First-principles data

PBEsol ΔSCF on r2SCAN+rVV10 geometries run on pristine iridium (111) substrate, surface Ir atom (bonded to 9 Ir, and to C of the adsorbate; 0.2 Å above the adsorbate-free surface's top heavy atom) beside reacted COS (split into CO (on Ir) and S (on Ir)), θ = 0.98 nm⁻² (remark: its lab check passed, but had no case like this; other products may be lower) finished: core-level Ir 4f7/2 binding energy (from the Fermi level, calibrated to one measured line) = 61.00 eV, core-level Ir 4f7/2 binding-energy shift (relative to the substrate's own line) = 0.19 eV